Crystal; Space group; System; Method; Result
TaRh2B4; Immm; -1.5% uniaxial strain along [001]; SOGGA11; "near-Fermi-level density of states (DOS, window half-width ≈ 0.2 eV) 0.228 states/eV per atom; strain energy 2.750 meV/atom; uniaxial normal stress (compression negative) -6.092 GPa"
ZrHfN2; Pmmn; -; MN15-L; near-Fermi-level density of states (DOS, window half-width ≈ 0.2 eV) 0.292 states/eV per atom
TaIr; Pnma; -; HISS; near-Fermi-level density of states (DOS, window half-width ≈ 0.2 eV) 0.243 states/eV per atom
Ta3Ga; Pm-3n; -; DFT-LDA; near-Fermi-level density of states (DOS, window half-width ≈ 0.2 eV) 1.315 states/eV per atom
Au2SbSn; Pm; -; HSEsol; "near-Fermi-level density of states (DOS, window half-width ≈ 0.2 eV) 0.368 states/eV per atom; average band velocity magnitude at EF 11.24 10⁵ m/s"
Ta2MoN3; R32; +1% uniaxial strain along [0001]; r2SCAN+SOC; "near-Fermi-level density of states (DOS, window half-width ≈ 0.2 eV) 0.372 states/eV per atom; strain energy 2.254 meV/atom; uniaxial normal stress (compression negative) 6.899 GPa"
rhombohedral Sb; R-3m; +2.25% shear strain between [1-100] and [0001]; optB88-vdW; "near-Fermi-level density of states (DOS, window half-width ≈ 0.2 eV) 0.064 states/eV per atom; strain energy 1.400 meV/atom; shear stress 0.634 GPa"
MgYIr2Ga2; P-3m1; -; SCAN+rVV10; near-Fermi-level density of states (DOS, window half-width ≈ 0.2 eV) 0.287 states/eV per atom
Mo3N2; R-3m; -; rVV10; near-Fermi-level density of states (DOS, window half-width ≈ 0.2 eV) 0.594 states/eV per atom
AgZrZn2; Amm2; -; DFT (PBEsol); "near-Fermi-level density of states (DOS, window half-width ≈ 0.2 eV) 0.499 states/eV per atom; average band velocity magnitude at EF 4.925 10⁵ m/s; shear modulus (VRH average) 44.44 GPa; Hill-averaged Young's modulus 117.4 GPa; polarization-averaged intraband plasma energy 4.665 eV; (ρλ)_avg over directions 12.65 10⁻¹⁶ Ω m²"
Zr5Cd; P4/mmm; -; MS-PBEl; near-Fermi-level density of states (DOS, window half-width ≈ 0.2 eV) 1.149 states/eV per atom
Au5AgZn; P4/mmm; -; PBEsol+D3(BJ); near-Fermi-level density of states (DOS, window half-width ≈ 0.2 eV) 0.270 states/eV per atom
MnFe2Al; Fm-3m; in the MnFe2Ga lattice; DFT-LDA; "near-Fermi-level density of states (DOS, window half-width ≈ 0.2 eV) 0.720 states/eV per atom; average band velocity magnitude at EF 1.030 10⁵ m/s; near-EF spin polarization 82.71 %; maximum site-projected spin moment 2.023 μ_B"
InCu; P63/mmc; under an applied pressure of 20 GPa; DFT-LDA; "near-Fermi-level density of states (DOS, window half-width ≈ 0.2 eV) 0.399 states/eV per atom; average band velocity magnitude at EF 10.82 10⁵ m/s"
Ti3Ga5; Pmmm; -; DFT (PBEsol); "near-Fermi-level density of states (DOS, window half-width ≈ 0.2 eV) 0.515 states/eV per atom; shear modulus (VRH average) 74.46 GPa; Hill-averaged Young's modulus 184.7 GPa; Poisson's ratio (Voigt–Reuss–Hill average) 0.240; longitudinal acoustic velocity (polycrystalline average) 5.686 km s⁻¹; polycrystalline transverse sound velocity 3.325 km s⁻¹"
β-MgAgSb; P4/nmm; +0.75% biaxial strain in the (100) plane; SCAN+rVV10; "near-Fermi-level density of states (DOS, window half-width ≈ 0.2 eV) 0.118 states/eV per atom; strain energy 0.938 meV/atom; ⟨σ∥⟩ (tension positive) 0.946 GPa"